Computed values

According to scalar-relativistic r2SCAN, a two-atom system of uncharged Ar and Hg in free space (positive sign corresponds to δ+ on Hg, lowest electronic state obtained) has a dipole moment (0.7 Å apart) of -0.77 D, a dipole moment (0.8 Å apart) of 0.57 D, a dipole moment (0.9 Å apart) of 0.07 D, a dipole moment (1 Å apart) of -0.83 D, a dipole moment (1.1 Å apart) of -1.74 D and a dipole moment (1.2 Å apart) of -2.54 D.
According to rev-vdW-DF2, gaseous C3H9B (SMILES CB(C)C) (from the crystal with space group C2/c, 4 formula units per primitive cell) has a dipole moment of 0.04 D, a lowest harmonic wavenumber of 31 cm-1 and a mean B-C bond length of 1.572 Å.
At the ωB97M-V without VV10//ωB97X-D3(BJ) level, gaseous ScMe (name: methylscandium) (remark: spin-contaminated) shows a dipole moment of 1.30 D.
According to scalar-relativistic r2SCAN, a two-atom system of uncharged Cl and Ru in free space (positive sign corresponds to δ+ on Ru, lowest electronic state obtained) has a dipole moment (0.6 Å apart) of 1.53 D, a dipole moment (0.7 Å apart) of 2.48 D, a dipole moment (0.8 Å apart) of 3.40 D, a dipole moment (0.9 Å apart) of 3.27 D, a dipole moment (1 Å apart) of -0.52 D and a dipole moment (1.1 Å apart) of 0.52 D.